DFT results

formula	space group	system	theory	remark	computed band gap Eg [eV]	experiment
CaSn4Se6	-	(100)-oriented slab, thickness ≈ 9 Å, indices referred to the ordered cell, S substituted for the outermost Se	HSEsol	-	0.00	-
SnPt2O6	C2/m, No. 12	two-dimensional crystal, 1L nanosheet	HISS+SOC	-	4.49	-
(001)-oriented V6W5Mo surface	Immm, No. 71	19.3 Å thick film	r2SCAN	-	0.00	-
(100)-oriented Ba2CdAsBi surface	Cmc2_1, No. 36	4.7 Å thick film	TASK	doubtful	1.71	-
CuGaOS	P21/c	(110) surface, 8.9 Å film	HSE06	-	2.37	-
Nb2WMo4	Fmm2	-	HSE06	-	0.00	-
(100)-oriented Ta4VGe3 surface	I4/mcm, No. 140	10.0 Å thick film	PBEsol	-	0.00	-
SrNiAl2	R3m	(11-20) surface, 10.5 Å film	PBEsol	-	0.00	-
MnFe3CoNi	P4mm	(110) surface, 3.5 Å film	HSE06	-	0.00	-
Mg5TiIr6	Immm	-	HSE06	-	0.00	-
LaPt4Ga6	P-6m2, No. 187	-	HSE06	-	0.00	-
SrBi2O6	P-31m	-	HSE06@PBE	-	2.75	optical gap 2.0 eV (diffuse reflectance)
SrAg2GaSn	Imm2, No. 44	-	vdW-DF3-opt2	-	0.00	-
(100)-oriented Ir5Rh4 surface	I4/mmm, No. 139	12.1 Å thick film	HSE06	-	0.00	-
ordered Fe2Se0.5S2.5	C2, No. 5	-	PBEsol+DMFT	-	0.00	-
PdNi2RhO6	R3	-	r2SCAN	-	0.00	-